{"formula": "In2AlAs2Sb", "sg": "Imm2", "case": "+2.4% uniaxial strain along [001], other dimensions held", "xc": "r2SCAN", "nearest-neighbor distance averaged over all atoms [Å]": 2.627, "minimum first-shell coordination distance d_min of Al [Å]": 2.541, "longest center-to-vertex distance in the Al coordination polyhedron [Å]": 2.676}
{"formula": "Ba2HfO6Zr", "sg": "Fm-3m, #225", "case": "with the lattice vectors of Ba2ZrTiO6", "xc": "LDA", "nearest-neighbor distance averaged over all atoms [Å]": 2.188, "Hf-site bond length averaged over the 6 nearest neighbours [Å]": 2.017}